Calculated properties

| Crystal | System | Functional | Remark | Segregation energy relative to a substitutional site in bulk Mo (negative = favorable segregation) [eV] |
|---|---|---|---|---|
| P at the Σ11 (332)[1-10] STGB in bcc Mo | solute at the Mo site with the most free volume, 1 atom per 0.93 nm² | r2SCAN meta-GGA | this method missed its lab check | -0.35 |